Task: estimate the PBE0-D3(BJ) result for the gas-phase reaction Ir(acac)(chd) → Ir(acac) + chd (acac: acetylacetonato, chd: 1,3-cyclohexadiene).
Answer: shortest Ir-C bond to the ligand that leaves, measured in the reactant before dissociation 2.069 Å, maximum Ir-C distance to the leaving ligand in the reactant 2.103 Å, overall Wiberg-Mayer bond order between the leaving ligand and the rest of the complex 2.21, Bader charge of the leaving ligand in the reactant -0.14 e and electronic dissociation energy with fragments kept at their geometries in the reactant 638 kJ mol⁻¹

Q: What does PBE0-D3(BJ) give for the gas-phase reaction Ir(MeCp)(chd) → Ir(MeCp) + chd (chd: 1,3-cyclohexadiene)?
A: The shortest Ir-C bond to the ligand that leaves, measured in the reactant before dissociation is 2.104 Å, the maximum Ir-C distance to the leaving ligand in the reactant is 2.121 Å, the overall Wiberg-Mayer bond order between the leaving ligand and the rest of the complex is 1.98, the Bader charge of the leaving ligand in the reactant is -0.31 e and the electronic dissociation energy with fragments kept at their geometries in the reactant is 706 kJ mol⁻¹.

Task: estimate the PBE0-D3(BJ) result for the gas-phase reaction Ir(MeCp)(cod) → Ir(MeCp) + cod (cod: 1,5-cyclooctadiene).
Answer: shortest Ir-C bond to the ligand that leaves, measured in the reactant before dissociation 2.093 Å, maximum Ir-C distance to the leaving ligand in the reactant 2.107 Å, overall Wiberg-Mayer bond order between the leaving ligand and the rest of the complex 2.27, Bader charge of the leaving ligand in the reactant -0.33 e and electronic dissociation energy with fragments kept at their geometries in the reactant 714 kJ mol⁻¹

Task: estimate the PBE0-D3(BJ) result for the gas-phase reaction Ir(iPr-amd)(cod) → Ir(iPr-amd) + cod (cod: 1,5-cyclooctadiene, iPr-amd: N,N'-diisopropylacetamidinato).
Answer: shortest Ir-C bond to the ligand that leaves, measured in the reactant before dissociation 2.088 Å, maximum Ir-C distance to the leaving ligand in the reactant 2.116 Å, overall Wiberg-Mayer bond order between the leaving ligand and the rest of the complex 2.30, Bader charge of the leaving ligand in the reactant -0.26 e and electronic dissociation energy with fragments kept at their geometries in the reactant 654 kJ mol⁻¹